Computed values

| crystal | system | functional | remark | result |
|---|---|---|---|---|
| bare (110) face of molybdenum | reaction Ta(NtBu)(NMe2)3 → Ta(NtBu)(NMe2)2* + NMe2* (Ta(NtBu)(NMe2)3 = (tert-butylimido)tris(dimethylamido)tantalum) at a full inhibitor layer of aniline (bound by aniline → C6H6N* + ½ H2; 2.6 per nm²), less one molecule per cell,, supercell area 1.54 nm², p_gas = 10 Pa | transition-state theory on optB88-vdW//r2SCAN+rVV10 | not checked against measurements; from a constrained structure, not a true saddle; its electronic state is in doubt; with estimated vibrations | Arrhenius activation energy of the reaction from the adsorbed state (250 °C) 0.53 eV; log10 of the rate constant of the reaction from the adsorbed state in s⁻¹ (250 °C) 4.6; log10 of the forward rate per site in s⁻¹, ignoring the reverse reaction (250 °C) -0.3 |
| amorphous HfO2 film surface with an areal OH density of 6.7/nm² | reaction Hf(NMe2)4 → HfC8H24N4(H)* (in which the surface's O-H bond parts, with what it took from the surface in brackets; Hf(NMe2)4 = tetrakis(dimethylamido)hafnium) at a full inhibitor layer of p-toluidine (bound by toluidine + OH* → C7H8N* + H2O; 4.2 per nm²), supercell area 1.19 nm², p_gas = 10 Pa | transition-state theory on HSE06-D3(BJ)//r2SCAN+rVV10 | not checked against measurements; a higher saddle may lie on the way; one patch of a glass that a learned potential made; with estimated vibrations | Arrhenius activation energy of the reaction from the adsorbed state (250 °C) 3.23 eV; log10 of the rate constant of the reaction from the adsorbed state in s⁻¹ (250 °C) -21.2; log10 of the forward rate per site in s⁻¹, ignoring the reverse reaction (250 °C) -30.5 |
| amorphous SiO2 film surface with an areal OH density of 4.1/nm² | reaction O-H* + RuCpEt(CO)2 → O-RuEt(CO)2* + CpH (RuCpEt(CO)2 = dicarbonyl(cyclopentadienyl)(ethyl)ruthenium) at a full inhibitor layer of bis(dimethylamino)dimethylsilane (bound by SiMe2(NMe2)2 + H* → SiC4H12N* + C2H7N; 2.1 per nm²), supercell area 1.45 nm², p_gas = 10 Pa | transition-state theory on ωB97M-V//r2SCAN+rVV10 | not checked against measurements; an unconfirmed saddle; one patch of a glass that a learned potential made; the slab has a lower form; with estimated vibrations | Arrhenius activation energy of the reaction from the adsorbed state (250 °C) 2.34 eV; log10 of the rate constant of the reaction from the adsorbed state in s⁻¹ (250 °C) -10.6; log10 of the reverse rate constant in s⁻¹ (250 °C) 10.6; log10 of the reaction probability per collision (250 °C) -21.5 |
| Si0.5Ge0.5(100), with OH on each dimer's Si and H on its Ge, on alternate sides of the row | reaction O-H* + MoO2Cl2 → O-MoO2Cl* + HCl, 1.22 nm² cell, gas at 10 Pa | transition-state theory on rev-vdW-DF2//r2SCAN+rVV10 | this method missed its lab check on sticking probabilities; a lower, reacted state exists; one random arrangement of the alloy | Arrhenius activation energy of the reaction from the adsorbed state (250 °C) 0.44 eV; log10 of the rate constant of the reaction from the adsorbed state in s⁻¹ (250 °C) 8.4; log10 of the reverse rate constant in s⁻¹ (250 °C) 9.8; log10 of the reaction probability per collision (250 °C) -2.9 |